Calculated properties

Calculations on monoclinic MgCs<sub>2</sub>SiS<sub>4</sub> (space group C2) with HSE yield a computed bandgap of 4.28 eV. Calculations on tetragonal titanium silicide Ti<sub>2</sub>Si (space group I4/mcm) with r²SCAN yield a ΔH<sub>f</sub> of -0.71 eV atom⁻¹. Calculations on tetragonal thallium tantalum oxide TlTaO<sub>3</sub> (space group P4mm) with r²SCAN+rVV10 yield a net magnetic moment μ of 0.00 μB per atom. Calculations on Ba3AlAs3 (space group Cmce) with r²SCAN+rVV10 yield a B<sub>0</sub> of 42 GPa. With r²SCAN+D4, we obtain for monoclinic LiH<sub>2</sub>AsO<sub>4</sub> (space group C2/c) a net magnetic moment μ of 0.00 μB per atom. With r²SCAN, we obtain for tetragonal Ni<sub>3</sub>Cu<sub>2</sub>Al<sub>5</sub> intermetallic (space group P4/mmm) a computed bandgap of 0.00 eV. Calculations on the (010) surface of Mg2Zr3N5 (space group C2/m) with r²SCAN yield a work function of 2.33 eV. Calculations on triclinic lead titanium tin oxide Pb<sub>3</sub>Ti<sub>2</sub>SnO<sub>12</sub> (space group P-1) with r²SCAN+rVV10 yield a G of 68 GPa and a modulus of elasticity in tension of 181 GPa. With r²SCAN, we obtain for AcRhGe3 (space group I4mm) a ΔH<sub>f</sub> of -0.77 eV atom⁻¹. Calculations on tetragonal Bi<sub>4</sub>Ag<sub>4</sub>O<sub>4</sub>S<sub>5</sub> (space group I4/mmm) with r²SCAN+rVV10 yield a net magnetic moment μ of 0.00 μB per atom. Calculations on BiAsO4 (space group P21/c) with r²SCAN+rVV10 yield a computed smallest direct band-gap energy E<sub>g</sub>,dir of 4.09 eV. With HSE06+D3, we obtain for orthorhombic cesium magnesium bismuth telluride CsMg<sub>2</sub>BiTe (space group Pnma) a computed bandgap of 1.41 eV.